Simulation summary

compound & space group & case & method & remark & result \\
\hline
the reaction HCO* → CO* + H* on Mo(321) & - & - & rev-vdW-DF2 & this method missed its lab check & activation energy from the adsorbed reactant 0.56 eV \\
bare Cu(111) surface & - & N atom (bonded to 2 C and Si, and to Cu of the surface) of intact adsorbed SiMe3(NMe2), adsorbed at an areal density of 1.14/nm² & r²SCAN on r²SCAN+rVV10 geometries & the hole is probably overscreened in this small cell & net Bader charge of the core-ionized nitrogen atom, core-hole charge included -1.30 e; increase in the adsorbate's Bader electron population with the core hole (an overestimate of the charge transfer) 0.36 \\
half-Heusler AuMgSn & - & - & PBEsol + Boltzmann transport with electron-phonon scattering & the same calculation in r2SCAN missed its lab check on Hall coefficients for a constant mean free path & normal Hall coefficient at 295 K (low field, negative for n-type conduction) 2.80 ×10⁻¹⁰ m³/C; 295 K carrier Hall mobility (phonon scattering only) 39 cm2/V·s \\
O vacancy in the interface region of SiO2 on Si(001), model 2 & - & 5.0 Å into the amorphous SiO2 from interface 1, total charge 0, reaction: Si-Si + H2O → Si-OH + H-Si & r²SCAN & one path at one site in one model; may include a change elsewhere in the stack; only H's modes are counted, with one too many at the saddle; not checked against measurements & zero-point energy of the transition state minus that of the reactant state, with hydrogen -0.062 eV; ZPE(TS) − ZPE(initial state), D isotope -0.044 eV; ΔZPE‡_rev (H) -0.007 eV; zero-point vibrational energy correction to the reverse activation barrier, deuterium isotope -0.005 eV; ZPE(final state) − ZPE(initial state), H isotope -0.055 eV; change in reaction energy due to zero-point energy, deuterated -0.039 eV \\
Er-doped layered hexagonal AlN (4.17% of cation sites, layers held flat) & - & stress-free, Al46Er2N48 SQS supercell, one configuration & GGA-PBEsol & not checked against measurements & total energy difference with respect to the wurtzite phase 183.0 meV per formula unit \\
Si(100) 2×1 with both atoms of every dimer bearing one Cl & - & etch step (*Ge)(*Si)(*SiCl)SiCl + HCl(g) → (*Ge)(*Si)SiCl2 + *SiHCl (HCl breaking the Si-Si dimer bond; Ge in place of one of the site's Si neighbours), 1.18 nm² supercell & transition-state theory on r²SCAN+rVV10 & this method missed its lab check on barriers; a lower path may exist & log10 r (r in s⁻¹ per free site) from the gas phase at 1 Torr, 25 °C -22.9; log10 r (r in s⁻¹ per free site) from the gas phase at 1 Torr, 250 °C -12.0; log10 r (r in s⁻¹ per free site) from the gas phase at 1 Torr, 600 °C -6.1; log10 k_ads→TS (s⁻¹) at 25 °C, adsorbed state as reactant -16.8 \\
(111)-oriented CoSi2 with a bare surface ending in the atomic planes Si, Co, Si & - & Cl atom (bonded to Si and Co of the surface; one of 2 alike) of reacted SiCl4 (split into Cl2Si (on Co) and 2 × Cl (on Co and Si)), adsorbed at an areal density of 0.91/nm² & PBEsol ΔSCF on r²SCAN+rVV10 geometries & its lab check passed, but had no case like this; other products may be lower & Fermi-referenced Cl 2p3/2 XPS binding energy calibrated to a single measured peak 198.83 eV \\
polar o-ZrO2 with 3.12% of the cations replaced by Sr and 1.56% of the O sites left vacant as compensation & - & ε_biax = +1%, (111) film, one Zr31SrO63 SQS, monodomain, axes: 1 long, 3 along P (P = 0 in fluorite) & r²SCAN+rVV10 & not checked against measurements & stiffness coefficient C11 328 GPa; stiffness coefficient C22 357 GPa; stiffness coefficient C33 357 GPa; stiffness coefficient C23 115 GPa; stiffness coefficient C13 97 GPa; stiffness coefficient C12 125 GPa \\
CH3CH2NHCH3 adsorbed on Ni(111) & - & - & detailed balance with unit sticking on optB88-vdW//rev-vdW-DF2 & the same calculation in rev-vdW-DF2 missed its lab check on binding energies & log10(kd/s⁻¹) for desorption at 200 °C 4.5; log10(kd/s⁻¹) for desorption at 300 °C 6.7; log10(kd/s⁻¹) for desorption at 400 °C 8.2 \\
amorphous Ga-Zn-O with Ga:Zn = 5:1 & - & Ga atom (neighbours O at 1.85, 1.87 and 1.87 Å; H at 1.61 Å; nearest metal Ga at 2.79 Å; 1.61 Å from the defect) at an O vacancy holding one H (charge 0; as H on metal; the missing O was bonded to 2 Ga and 1 Zn; nearest metals Ga at 1.6 Å, Ga at 1.8 Å, Zn at 2.2 Å, Ga at 2.9 Å and Ga at 3.1 Å) & HSE06 on r²SCAN geometries & not checked against measurements; a learned potential made the glass; it may ionize in a larger cell; this method's Ga and In couplings were 30 to 70% too small in two measured radicals; the isotropic part lacks core polarization; this form is never the stable one in HSE06 & ⁶⁹Ga isotropic hyperfine coupling constant -175 MHz; smallest-magnitude ⁶⁹Ga A-tensor principal value -146 MHz; intermediate-magnitude principal component of the gallium-69 hyperfine interaction -187 MHz; largest-magnitude ⁶⁹Ga A-tensor principal component -192 MHz \\
non-crystalline In–Ga–Zn oxide with [In]:[Ga]:[Zn] = 2:1:2 & - & O atom (neighbours Ga at 1.84 Å (which has 3 O), Zn at 2.01 Å (4 O), In at 2.23 Å (5 O), Ga at 2.31 Å (5 O); 2.82 Å from the defect) at an O vacancy (charge +1; the missing O was bonded to 2 Ga and 1 Zn; nearest metals Ga at 1.6 Å, Ga at 1.9 Å, Zn at 2.1 Å, Zn at 3.0 Å and In at 3.2 Å) & LAK on r²SCAN geometries & not checked against measurements; a learned potential made the glass; this form is never the stable one in HSE06 & ¹⁷O Fermi contact term -40.4 MHz; ¹⁷O HFC tensor principal value of least magnitude -30.1 MHz; principal value of A(¹⁷O) with the second-largest magnitude -30.5 MHz; oxygen-17 principal hyperfine parameter A of largest magnitude -60.5 MHz \\
CH3C(CH2)NH2(ads) on NiAl(110) with Al/Ni termination & - & - & rev-vdW-DF2 & - & d(N_ads–Al_surf), shortest 2.20 Å; longest C-C bond length in the adsorbate 1.49 Å; length of the C–N bond in the adsorbed state 1.44 Å \\
hydrogen interstitial defect in a-Ga-Zn-O, Ga/Zn = 1/1 & - & number of atoms: 162, sample index: 5 & HSE06 (relaxed in HSE06) + transition-state theory with r²SCAN prefactors & a learned potential made the glass; the activation energy is too high, to judge by measurements & effective activation energy of defect diffusion, charge state +1, 100 to 400 °C 0.99 eV; log10 of the diffusion pre-exponential factor D0 in cm²/s, charge state +1, 100 to 400 °C -2.0 \\
TiN(111) with a full monolayer of O at the next-layer N lattice sites and 1/3 ML H bonded to O & - & reaction O-H* + MoCl5 → O-MoCl4* + HCl, surface cell area 0.93 nm² & rev-vdW-DF2//r²SCAN+rVV10 & r2SCAN+rVV10 missed its lab check on barriers; the saddle may be that of another motion & ΔETS (vs. separated reactants) -0.76 eV \\
monoclinic HZO & Pc, no. 7 & carbon on the oxygen site complexed with hydrogen at an interstitial site (C(O)–H(i)), polar orthorhombic phase, Hf and Zr in alternate (001) planes, charge -3, at a 4-fold site of O, C1 symmetry, local vibrational mode: the 2nd highest of 4 & PBEsol at r²SCAN's lattice & the structure may be metastable in r2SCAN & harmonic wavenumber ν̃ 1234 1/cm \\
180° polarization domain wall on the (010) plane of orthorhombic Hf0.375Zr0.625O2 (space group No. 29, Pca2_1) & - & tetragonal distortion pattern reversed across the wall, polar layers aligned, Pbca-like at the wall, single random configuration of 168 sites & r²SCAN+rVV10 & not checked against measurements & areal energy density of the domain wall -30 mJ/m²; mean barrier for the wall to move one step, held flat (with oxygen staying in its cation tetrahedron) 581 mJ/m² \\
GaAs (F-43m) with Si on 3.12% of the As sites (6.9×10²⁰ cm⁻³) & - & periodic array of neutral dopants, at the undoped r2SCAN lattice, no spin-orbit coupling & HSE06 on r²SCAN geometries & not checked against measurements & energy of the L valley above the CBM (undoped) 0.411 eV; change with doping in the height of the L valley above the conduction band edge -0.031 eV \\
initially bare amorphous InGaZnO4, after adsorbing 3.4 HBr per nm² & - & removal of one surface atom as GaBr3(g), 1.16 nm² cell & r²SCAN+rVV10 & not checked against measurements; a rebuilt layer, which a real surface needn't reach; an upper bound; one patch of a glass that a learned potential made & removal energy of the most easily removed site found, with surface species providing any ligands 5.48 eV \\
the reaction Ni(CH3N(CH2)CH2CH(CH3)O)(dmap)* → Ni(dmap)* + CH3N(CH2)CH2CH(CH3)O* on Ni-terminated δ-Ni2Si(100) (axes b < a < c) & - & dmap: 1-dimethylamino-2-propoxide & harmonic transition-state theory on RPBE//rev-vdW-DF2 & the saddle has no imaginary mode on a rigid slab & log10 of the forward rate constant in s⁻¹ at 200 °C 8.2; log10 of the forward rate constant in s⁻¹ at 300 °C 9.1; log10 of the forward rate constant in s⁻¹ at 400 °C 9.7; lg(k_rev/s⁻¹) at 300 °C, site-normalised, unit coverages -3.3 \\
amorphous Si3N4 surface with 4.3 NH2 nm⁻² and 4.3 NH nm⁻² & - & bis(cyclopentadienyl)dimethylhafnium adsorbed on a full inhibitor layer of acetylacetone (enol) (bound by Hacac + NH2* → C5H7O2* + NH3; 3.4 per nm²), surface cell area 1.16 nm² & transition-state theory on optB88-vdW//r²SCAN+rVV10 & not checked against measurements; one patch of a glass that a learned potential made; the slab has a lower form; with estimated vibrations & Arrhenius activation energy Ea,des for desorption of the intact molecule, T = 250 °C 0.81 eV; log10(k_des/s⁻¹) for molecular desorption at 150 °C 8.1; log10(k_des/s⁻¹) for molecular desorption at 250 °C 10.0; log10(k_des/s⁻¹) for molecular desorption at 350 °C 11.2 \\
Zr substituting for Se in free-standing monolayer 1T-ZrSe2 & - & - & r²SCAN+rVV10 + SOC & a carrier spreads over the cell; the same atoms are lower as another defect; such values missed their lab check & (+/2+) CTL above the VBM 0.32 eV; (+/2+) CTL below the CBM 0.37 eV; ε(+2/+1) − E_vac -5.52 eV \\
bare Ru(0001) surface & - & surface Ru atom (bonded to H and 9 Ru, and to N of the adsorbate; 0.1 Å above the adsorbate-free surface's top heavy atom) beside the adsorbed product of the step NH2* → NH* + H* (earlier: NH2 is adsorbed alone), adsorbed at an areal density of 0.99/nm² & r²SCAN ΔSCF on r²SCAN+rVV10 geometries & the product may have lower forms & Fermi-referenced Ru 3d5/2 XPS binding energy calibrated to a single measured peak 279.93 eV; binding energy offset of the ruthenium 3d5/2 photoemission peak from the substrate's own peak -0.06 eV; initial-state contribution to the Ru 3d5/2 core-level shift relative to the substrate peak -0.01 eV; Ru 3d5/2 XPS shift due to final-state effects, measured from the substrate's own peak -0.05 eV \\
the gas-phase reaction SiCl3(CH2CH2CH3) + Si(OCH3)(OSiH3)3 → SiCl2(OCH3)(CH2CH2CH3) + SiCl(OSiH3)3 & - & second reactant: a molecular model of a methoxy group; surface modeled: silica & ωB97M-V//ωB97X-D3(BJ) & not checked against measurements; part of the path wasn't followed, so the barrier may be higher & activation enthalpy at 298 K relative to the separated reactants on the singlet surface 85.1 kJ/mol \\
bixbyite scandia & - & oxygen vacancy complexed with a scandium vacancy (VO–VSc), ground-state configuration in each charge state & HSE & not checked against measurements & minimum principal component of the elastic dipole tensor, charge state -1, Fermi level at the valence band maximum (positive for expansion) 0.2 eV; elastic dipole P_mid (intermediate eigenvalue, positive for outward expansion of the crystal), charge -1, EF = VBM 8.9 eV; P1 in the -1 charge state for EF = Ev (elastic dipole principal values ordered P1 ≥ P2 ≥ P3, positive for dilatation of the crystal) 10.2 eV \\